{"formula": "LiSbS3", "sg": "R3c, #161", "xc": "PET-OMAD-S (machine-learned potential)", "shear modulus (Hill average) [GPa]": 25.09, "Young's modulus (Hill average) [GPa]": 64.35, "elastic constant C11 [GPa]": 76.21, "elastic constant C12 [GPa]": 24.79, "elastic constant C13 [GPa]": 38.93, "elastic constant C33 [GPa]": 92.36}